| crystal | theory | ETS − EIS, with the adsorbed reactant as initial state [eV] |
|---|---|---|
| dissociation of adsorbed CH3NH into CH2NH* and H* on Si-terminated NbSi2(10-12) | RPBE//rev-vdW-DF2 | 1.47 |
| *CH2NCH → *CH2NC + *H over Cu(111) | RPBE//rev-vdW-DF2 | 0.75 |